First-principles data

ordered Ba1.5Sr0.5TcN3 [P-3m1] was studied in r2SCAN meta-GGA, where its distance to the next valence band equals 0.19 eV.

PdTlK2F6 [C2/m] was studied in r2SCAN meta-GGA, where its energy above hull equals 73 meV/atom, its cohesive energy equals 3.54 eV/atom, its density equals 4.73 g/cm³ and its formation energy with spin-orbit coupling equals -2.207 eV/atom.

InRhSb [F-43m] was studied in r2SCAN meta-GGA, where its calculated band gap equals 0.00 eV.

Within r2SCAN meta-GGA, Ga2AgRh2 [P4/mbm] is found to have a reflectance (450 nm) of 37 %, a reflectance (550 nm) of 52 %, a reflectance (633 nm) of 61 % and a reflectance (650 nm) of 62 %.

LiGe2N3 [Cmc21] was studied in r2SCAN meta-GGA, where its mean Bader basin volume (Li) equals 3.2 Å³, its mean Bader basin volume (Ge) equals 8.7 Å³ and its mean Bader basin volume (N) equals 15.3 Å³.

Ba2Pd4Ge3Bi [P-4m2] was studied in r2SCAN meta-GGA, where its electrons per atom (filled shells, Ba 5p) equals 6.0, its band centre from the Fermi level (filled shells, Ba 5p) equals -13.44 eV, its electrons per atom (filled shells, Pd 4d) equals 9.4, its band centre from the Fermi level (filled shells, Pd 4d) equals -3.22 eV, its electrons per atom (filled shells, Ge 4s) equals 1.6 and its band centre from the Fermi level (filled shells, Ge 4s) equals -8.48 eV.

Cu4PtMg [F-43m] was studied in r2SCAN meta-GGA, where its interband ε2 (3 eV) equals 12 and its interband ε2 (5 eV) equals 3.4.

Within HSE06 hybrid DFT, CdRb2Br3Cl [Immm] is found to have a calculated least direct gap of 4.10 eV and a calculated band gap with spin-orbit coupling of 3.75 eV.

Within r2SCAN+rVV10, Cu2BaTe2 [I4/mmm] is found to have an electron density of states mass of 0.98 m_e, an effective density of conduction states at 300 K of 2.4e+19 per cm³, a distance to the next conduction band of 1.45 eV, a hole mass of 0.44 m_e, a hole density of states mass of 0.70 m_e and an effective density of valence states at 300 K of 1.5e+19 per cm³.

Pu2OBr8 [Immm] was studied in r2SCAN+rVV10, where its energy above hull equals 201 meV/atom, its cohesive energy equals 3.38 eV/atom, its density equals 4.83 g/cm³ and its formation energy with spin-orbit coupling equals -1.420 eV/atom.

LaNiPdAl [P63mc] was studied in r2SCAN meta-GGA, where its mean Bader basin volume (La) equals 22.8 Å³, its mean Bader basin volume (Ni) equals 19.9 Å³, its mean Bader basin volume (Pd) equals 25.0 Å³ and its mean Bader basin volume (Al) equals 11.3 Å³.

C14H14CdO8 [P-1] was studied in r2SCAN with spin–orbit coupling, where its valence spin splitting equals 0.00 meV, its valence spin splitting coefficient α equals 0.00 eV Å, its conduction spin splitting equals 0.00 meV and its conduction spin splitting coefficient α equals 0.00 eV Å.

CeSeBr [P21/c] was studied in r2SCAN+rVV10, where its formation energy equals -2.19 eV per atom.

GaCeKS4 [P21/m] was studied in r2SCAN+rVV10, where its energy above hull equals 79 meV/atom, its cohesive energy equals 4.47 eV/atom and its density equals 3.63 g/cm³.

Within r2SCAN+rVV10, Rb2PdI2Br4 [I4/mmm] is found to have an electron mass (in the ab plane) of 1.2 m_e and an electron mass (along c) of 0.058 m_e.

Within r2SCAN+rVV10, ordered Hg0.5Zn0.5Te [Pmc21] is found to have an energy above hull of 13 meV/atom, a cohesive energy of 2.19 eV/atom, a density of 6.93 g/cm³ and a formation energy with spin-orbit coupling of -0.339 eV/atom.

Within r2SCAN meta-GGA, GaRhFeZr [F-43m] is found to have a log moment slope with log volume of 1.71 and a hydrostatic bulk modulus of 150 GPa.

VRhO4 [Cmmm] was studied in r2SCAN meta-GGA, where its absorption of a small sphere in water (400 to 700 nm) equals 18 μm²/μm³ and its absorption of a small sphere in water (700 to 1350 nm) equals 8.5 μm²/μm³.

SnAuRhNi [F-43m] was studied in r2SCAN meta-GGA, where its formation energy equals -0.12 eV per atom.

Within r2SCAN+U shifted to the HSE06 gap, NiSnS2O8 [C2/m] is found to have a refractive index at 589 nm (along a) of 1.81, a refractive index at 589 nm (along b) of 1.82 and a refractive index at 589 nm (perpendicular to the ab plane) of 1.85.

Within r2SCAN meta-GGA, Zn3NiSr2 [Pmm2] is found to have a reflectance (450 nm) of 58 %, a reflectance (550 nm) of 66 %, a reflectance (633 nm) of 65 % and a reflectance (650 nm) of 65 %.

Al3Pd2Ca [P6/mmm] was studied in r2SCAN meta-GGA, where its states at the Fermi level per eV per atom of its element (Ca 3d) equals 0.54, its states at the Fermi level per eV per atom of its element (Pd 4d) equals 0.26 and its states at the Fermi level per eV per atom of its element (Al 3p) equals 0.53.

HgRuTh [Cmcm] was studied in r2SCAN meta-GGA, where its electrons per atom (filled shells, Hg 5d) equals 9.9 and its band centre from the Fermi level (filled shells, Hg 5d) equals -7.54 eV.

LaRbF4 [Pnma] was studied in r2SCAN meta-GGA, where its elastic constant (C44) equals 19.7 GPa, its elastic constant (C55) equals 28.1 GPa and its elastic constant (C66) equals 28.8 GPa.